Calculated properties

GaIr3 (space group Cmmm) by mBEEF → enthalpy of formation -0.17 eV per atom
CaO3Sn (space group R-3), (0001)-plane biaxial strain: -2% by rigid-ion Morse (force field) → E(ε) − E(0) 9.343 meV/atom, mean biaxial stress (tension positive) -5.690 GPa
AlCNSi (space group P3m1) by DFT (LDA) → lowest zone-center optical phonon frequency (negative if imaginary) 246.7 1/cm, average high-frequency dielectric constant 5.718, long-wavelength index of refraction (isotropic average) 2.391, birefringence (n_e − n_o) 0.005
At3Ba4H4I (space group I4mm) by PET-MAD-S 1.6 (machine-learned potential) → cell volume per atom 31.2 Å³/atom
Se3Y2 (space group Fddd) by DFT-HSE06 → lowest zone-center optical phonon frequency (negative if imaginary) 43.48 1/cm
In5Mg2O2Y (space group I4/mmm) by DFT-r2SCAN → cell volume per atom 22.7 Å³/atom
Cd4MgSe5 (space group R3m), (0001)-plane biaxial strain: -2.4% by PET-OMAD-S (machine-learned potential) (remark: without LO-TO splitting) → highest-frequency Γ mode without LO–TO splitting 302 1/cm
Rb2YScS4 (space group P2/m) by DFT (LDA) → enthalpy of formation -1.95 eV per atom